First-principles data

Crystal & Symmetry & Theory & Result \\
\hline
Y$_3$Co$_2$ & Pnnm & r²SCAN & mean Bader charge (Y) 1.19 e; mean Bader charge (Co) -1.79 e \\
EuCr(PO4)2 & C2/c & r2SCAN+U & mean Bader charge (Eu) 2.14 e; mean Bader charge (Cr) 2.03 e; mean Bader charge (P) 3.88 e; mean Bader charge (O) -1.49 e \\
Sr$_4$OI$_6$ & P6$_3$mc & r2SCAN+rVV10 & mean Bader charge (Sr) 1.56 e; mean Bader charge (O) -1.51 e; mean Bader charge (I) -0.79 e \\
VCo$_5$Pt$_6$ & Immm & r²SCAN & mean Bader charge (V) 1.36 e; mean Bader charge (Co) 0.53 e; mean Bader charge (Pt) -0.67 e \\
SrTiIr & P4/nmm & r²SCAN & mean Bader charge (Sr) 1.25 e; mean Bader charge (Ti) 1.36 e; mean Bader charge (Ir) -2.61 e \\
HfZr$_3$P$_4$ & Pm-3m & r²SCAN & mean Bader charge (Hf) 1.82 e; mean Bader charge (Zr) 1.74 e; mean Bader charge (P) -1.76 e \\
CsBi(SO$_4$)$_2$ & R-3 & r²SCAN & mean Bader charge (Cs) 0.93 e; mean Bader charge (Bi) 2.21 e; mean Bader charge (S) 4.06 e; mean Bader charge (O) -1.41 e \\
V$_3$Mn & Pm-3n & r²SCAN & mean Bader charge (V) 0.36 e; mean Bader charge (Mn) -1.08 e \\
Ti$_6$Ni$_5$Rh & C2/m & r²SCAN & mean Bader charge (Ti) 1.31 e; mean Bader charge (Ni) -1.24 e; mean Bader charge (Rh) -1.63 e \\
Na2Ga2GeSe6 & Fdd2 & r2SCAN+rVV10 & mean Bader charge (Na) 0.86 e; mean Bader charge (Ga) 1.08 e; mean Bader charge (Ge) 1.07 e; mean Bader charge (Se) -0.83 e \\
KCuF$_6$ & R-3m & r²SCAN & mean Bader charge (K) 0.93 e; mean Bader charge (Cu) 1.91 e; mean Bader charge (F) -0.47 e \\
K$_2$MnTiS$_4$ & Fddd & r2SCAN+rVV10 & mean Bader charge (K) 0.85 e; mean Bader charge (Mn) 1.12 e; mean Bader charge (Ti) 1.75 e; mean Bader charge (S) -1.14 e \\
BaAu$_6$Al$_4$ & P1 & r²SCAN & mean Bader charge (Ba) 1.37 e; mean Bader charge (Au) -1.42 e; mean Bader charge (Al) 1.79 e \\
Sc$_7$P$_3$ & P6$_3$mc & r²SCAN & mean Bader charge (Sc) 0.99 e; mean Bader charge (P) -2.23 e \\
Au$_2$B$_2$SeS$_3$ & C2 & r²SCAN & mean Bader charge (Au) 0.19 e; mean Bader charge (B) 1.36 e; mean Bader charge (Se) -0.39 e; mean Bader charge (S) -0.90 e \\
CaTh(PO$_4$)$_2$ & P-1 & r²SCAN & mean Bader charge (Ca) 1.68 e; mean Bader charge (Th) 2.94 e; mean Bader charge (P) 3.88 e; mean Bader charge (O) -1.55 e \\
C12H12Cl2CuN4O10 & P-1 & r2SCAN+rVV10 & mean Bader charge (Cu) 1.21 e; mean Bader charge (C) 0.43 e; mean Bader charge (O) -1.08 e; mean Bader charge (N) -1.32 e; mean Bader charge (H) 0.26 e; mean Bader charge (Cl) 3.31 e \\
KLiSi2O5 & P21 & r²SCAN & mean Bader charge (K) 0.88 e; mean Bader charge (Li) 0.90 e; mean Bader charge (Si) 3.32 e; mean Bader charge (O) -1.69 e \\
Rb2LiYCl6 & Fm-3m & r2SCAN+rVV10 & mean Bader charge (Rb) 0.89 e; mean Bader charge (Li) 0.91 e; mean Bader charge (Y) 2.16 e; mean Bader charge (Cl) -0.81 e \\
TcRu & P-6m2 & r²SCAN & mean Bader charge (Tc) 0.19 e; mean Bader charge (Ru) -0.19 e \\
Y$_2$Ru$_3$Ir & P6$_3$/mmc & r²SCAN & mean Bader charge (Y) 1.65 e; mean Bader charge (Ru) -0.68 e; mean Bader charge (Ir) -1.26 e \\
VWMo & Cm & r²SCAN & mean Bader charge (V) 0.74 e; mean Bader charge (W) -0.50 e; mean Bader charge (Mo) -0.25 e \\
CsAu(NH$_3$) & C2/c & r²SCAN & mean Bader charge (Cs) 0.79 e; mean Bader charge (Au) -0.72 e; mean Bader charge (N) -1.20 e; mean Bader charge (H) 0.38 e \\
Tl$_3$RuBr$_6$ & P2$_1$/c & r2SCAN+rVV10 & mean Bader charge (Tl) 0.69 e; mean Bader charge (Ru) 0.94 e; mean Bader charge (Br) -0.50 e \\